Task: estimate the DFT-r2SCAN result for SrLi4Br6 [Cmcm, #63].
Answer: distance between the nearest lithium and bromine atoms 2.62 Å and distance between the nearest strontium and bromine atoms 3.03 Å

Q: What does DFT-r2SCAN give for Pd2Zr2P3 [C2/m, #12]?
A: The imaginary part of the interband dielectric function at 3 eV is 14 and the imaginary part of the interband dielectric function at 5 eV is 8.3.